DFT results

When Sr2Ag [I4/mcm, no. 140] is calculated with r2SCAN meta-GGA, the average DOS within approximately ±0.2 eV of the Fermi level is 0.805 states/eV per atom. We ran EAM (force field) on Ti2Pt6CuAg3 [Cm, no. 8] (remark: doubtful: it relaxed to a cell whose proportions differ from the given one's by over 8%) and found that its atomic volume is 15.2 A^3/atom. When Ca2NH [Fd-3m] is calculated with WC (remark: doubtful: it includes the strain energy of another functional's geometry), the enthalpy of formation is -0.86 eV atom⁻¹. We ran r2SCAN meta-GGA on Co_Ni (8-fold site) in Ni3Sb2As2 [P21/c, no. 14] (1 in 12) and found that its average DOS within approximately ±0.4 eV of the Fermi level is 0.484 states/eV per atom.